We ran DFT (LDA) on the (001) surface of intermetallic TaSn (P213, no. 198) (13.5 Å film) (remark: doubtful: it includes the strain energy of another functional's geometry) and found that its surface energy is 1.63 J/m2.
When the (100) surface of intermetallic FeNi4Al (C2/m, no. 12) (3.8 Å film) is calculated with DFT-PBEsol, the surface energy is 2.66 J/m2.
We ran DFT (LDA) on the (010) surface of intermetallic CoSn4 (Ccce, no. 68) (5.7 Å film) (remark: doubtful: it includes the strain energy of another functional's geometry) and found that its surface energy is 0.70 J/m2.
We ran rev-vdW-DF2 on the (11-20) surface of BaSrPt (P3m1) (11.0 Å film) (remark: doubtful: it includes the strain energy of another functional's geometry) and found that its surface energy is 0.60 J/m2.
We ran DFT-r2SCAN on the (100) surface of BaSrCdAs2 (barium strontium cadmium arsenide) (Cmc21, no. 36) (9.0 Å film) and found that its surface energy is 0.85 J/m2.
We ran r2SCAN+rVV10 on the (100) surface of CoPdSi (cobalt palladium silicide) (P4/nmm, no. 129) (14.0 Å film) (remark: doubtful: it includes the strain energy of another functional's geometry) and found that its surface energy is 2.24 J/m2.
When the (11-20) surface of EuPdP (P63/mmc) (4.1 Å film) is calculated with MACE-MPA-0 (machine-learned potential), the surface energy is 1.10 J/m2.
We ran r2SCAN+SOC on the (010) surface of BaSbAs (P21/m) (8.5 Å film) (remark: doubtful: it includes the strain energy of another functional's geometry) and found that its surface energy is 0.38 J/m2.
We ran DFT-r2SCAN on the (11-20) surface of intermetallic Co3Ag2Cu2 (R3m, no. 160) (6.5 Å film) and found that its surface energy is 1.42 J/m2.
When the (101) surface of VMo4Ge3 (vanadium molybdenum germanide) (I4/mcm, no. 140) (4.3 Å film) is calculated with DFT-PBEsol, the surface energy is 1.90 J/m2.
We ran WC on the (100) surface of LuFe4Ge2 (P42/mnm) (10.5 Å film) (remark: doubtful: it includes the strain energy of another functional's geometry) and found that its surface energy is 2.16 J/m2.
When the (110) surface of intermetallic TiW2 (I4/mmm, no. 139) (11.1 Å film) is calculated with DFT-r2SCAN, the surface energy is 2.80 J/m2.